r²SCAN with HSE06 band edges gives Al on InAlAs2(110) (remark: this method failed a lab check: a barrier's change between two contacts on one III–V crystal; this method failed a lab check: a barrier's change between two nitrides or other such compounds on Si or Ge) a φ_Bn of 0.535 eV and a φ_Bp of 0.825 eV.
r²SCAN with HSE06 band edges predicts that a Li contact to InGaP2(110) (remark: this method failed a lab check: a barrier's change between two contacts on one III–V crystal; this method failed a lab check: a barrier's change between two nitrides or other such compounds on Si or Ge) has a φ_Bn of -0.157 eV and a φ_Bp of 1.89 eV.
r²SCAN+rVV10 with HSE06 band edges gives orthorhombic LiB3O5(100) with a 3C-Ag(110) overlayer (remark: this method failed a lab check: a barrier's change between two metals on one substrate) a φ_Bn of 2.64 eV and a φ_Bp of 5.78 eV.
r²SCAN+rVV10 with HSE06 band edges predicts that GeSe monolayer/Ru(11-20) (remark: the sheet didn't stay whole; this method failed a lab check: a barrier's change between two contacts, against spectra) has a φ_Bn of 0.873 eV and a φ_Bp of 0.997 eV.